OH-terminated α-cristobalite SiO2(101) bearing 4.9 single Si–OH groups per square nanometer, surface O atom (bonded to H and Si, and to Ge of the adsorbate; donating an H bond to O; level with the adsorbate-free surface's top heavy atom) beside intact adsorbed GeCl2, adsorbed at an areal density of 0.61/nm² by HSE06 ΔSCF on r2SCAN+rVV10 geometries (remark: its lab check passed, but had no case like this) => core-level O 1s binding energy (from the vacuum level of the adsorbate-free surface, calibrated to one measured line) 539.27 eV, core-level O 1s binding-energy shift (relative to the substrate's own line) 1.32 eV